Computed values

- w-AlN, Y–vacancy complex (Y_{Al}–V_{Al}), charge -2, spin 1/2, about Cs symmetry, nucleus: N with 3 Al at 1.81 to 2.06 Å and 1 Y at 2.17 Å, 2.91 Å from the atom with the most spin: HSE06 net p spin on the atom (in its PAW sphere) 0.032 electrons
- HfSiO4 in I41/amd, Si on Hf's site next to Si on Hf's site, charge -1, spin 1/2, about C1 symmetry, nucleus: O with 2 Si at 1.66 to 1.67 Å and 1 Hf at 2.31 Å, 1.67 Å from the atom with the most spin: HSE06 (remark: this charge is never the stable one) net p spin on the atom (in its PAW sphere) 0.027 electrons
- wurtzite GaN in P63mc, Li on Ga's site next to O on N's site, charge 0, spin 1/2, about Cs symmetry, nucleus: N with 3 Ga at 1.94 Å, with the most spin: HSE06 net p spin on the atom (in its PAW sphere) 0.514 electrons
- HfO2 in Pca2_1, orthorhombic, Si–Zr complex (Si_{Hf}–Zr_{Hf}), charge +1, spin 1/2, about C1 symmetry, nucleus: O with 1 Si at 1.78 Å, 1 Hf at 2.48 Å and 1 Zr at 2.71 Å, with the most spin: HSE06 (remark: the electron may be partly the host's own) net p spin on the atom (in its PAW sphere) 0.594 electrons
- monoclinic ZrO2, Ga–Ta complex (Ga_{Zr}–Ta_{Zr}), charge +1, spin 1/2, about C1 symmetry, nucleus: O with 1 Ga at 1.91 Å and 2 Zr at 2.04 to 2.15 Å, 2.74 Å from the atom with the most spin: HSE06 (remark: a lower, rearranged state exists) net p spin on the atom (in its PAW sphere) 0.019 electrons
- β-Ga2O3 in C2/m, C on O's site next to a vacancy of O, charge -1, spin 1/2, on the O site with 3 Ga at a mean 1.91 Å and the O site with 4 Ga at a mean 2.01 Å, about Cs symmetry, nucleus: O with 3 Ga at 1.83 to 1.95 Å, 4.31 Å from the atom with the most spin: HSE06 (remark: this charge is never the stable one) net p spin on the atom (in its PAW sphere) 0.003 electrons
- HfZrO4 in Pc, F on O's site next to Y on Hf's site, polar orthorhombic phase, Hf and Zr in alternate (001) planes, charge +1, spin 1/2, on the O site with 2 Hf and 1 Zr at a mean 2.11 Å, about C1 symmetry, nucleus: O with 2 Zr at 2.12 to 2.17 Å, 1 O at 2.35 Å and 1 Y at 2.35 Å, with the most spin: HSE06 (remark: a lower, rearranged state exists) net p spin on the atom (in its PAW sphere) 0.526 electrons
- bixbyite In2O3 in Ia-3, N on O's site next to Zn on In's site, charge -1, spin 1/2, on the In site with 6 O at a mean 2.19 Å, about C1 symmetry, nucleus: O with 4 In at 2.17 to 2.20 Å, 2.8 Å from the atom with the most spin: HSE06 net p spin on the atom (in its PAW sphere) 0.023 electrons